rev-vdW-DF2 predicts that alpha-plumbous oxide (-0.5% biaxial strain parallel to (001)) has a lowest zone-centre optic mode frequency (negative when imaginary) of 81.93 cm⁻¹.

DFT (LDA) predicts that gamma-trigermanium tetranitride (uniaxial [110] strain of +1%) has a CBM effective mass of 0.22 m_0.

DFT-PBEsol gives Pb3Se2Te (space group P-3m1, #164) (+1.5% biaxial strain parallel to (0001)) an elastic strain energy of 2.782 meV per atom and a mean in-plane stress σ∥ (positive = tensile) of 1.004 GPa.

DFT-PBE predicts that CsLaAl2Ge2 (space group Pmm2, #25) (+1.2% biaxial strain parallel to (001)) has a N(E) within ~0.2 eV of EF of 0.594 states/eV per atom and a mean in-plane stress σ∥ (positive = tensile) of 0.956 GPa.